DFT results

α-quartz silicon dioxide, substitutional iron impurity at the silicon site, +1 charge state, S = 3/2, symmetry close to C2; HSE06; net unpaired spin on all iron atoms combined 2.64 electrons; net unpaired spin on all oxygen atoms combined 0.31 electrons; net unpaired spin on all silicon atoms combined 0.04 electrons
wurtzite gallium(III) nitride (P63mc, No. 186), iron interstitial defect, defect charge +1, electron spin 3/2, point symmetry close to C_3v; DD-PBE0 on HSE06 geometries; net unpaired spin on all iron atoms combined 2.75 electrons; net unpaired spin on all gallium atoms combined 0.03 electrons; net unpaired spin on all nitrogen atoms combined 0.23 electrons